r2SCAN on HSE06 geometries run on wurtzite AlN in #186, zinc dopant on an aluminum site adjacent to a zinc dopant on an aluminum site, charge 0, spin 1, about Cs symmetry, nucleus: Al with 4 N at 1.87 to 1.90 Å, 1.87 Å from the atom with the most spin, mean of 2 alike (remark: sensitive to the k-mesh; the isotropic part lacks core polarization) finished: isotropic ²⁷Al hyperfine coupling a = -12.5 MHz, axial ²⁷Al hyperfine coupling b (A∥ = a + 2b) = 0.34 MHz
RPBE run on F at the symmetric tilt GB in hcp Ru with boundary plane (11-23) and tilt axis [1-100], solute coverage of 1.21 nm⁻² (remark: the same calculation in r2SCAN missed its lab check) finished: segregation energy from its most stable site in bulk Ru (negative if bound) (most stable site) = -1.96 eV